At the PET-OMAD-S (machine-learned potential) level, Ca4S3O (Pm-3m, #221) shows a K0 of 67 GPa. At the PET-MAD-S 1.6 (machine-learned potential) level, TaSiB2 (R-3m) (on the lattice of TaSiC2) (remark: without LO-TO splitting) shows a highest phonon wavenumber at q = 0 (without LO–TO splitting) of 776 1/cm. According to PET-OMat-S (machine-learned potential), MgZn2S3 (I-4m2, #119) has a volume of 21.1 Å3/atom. According to mBJ, Cd2BeSe3 (I-4m2) has a calculated energy band gap of 2.32 eV.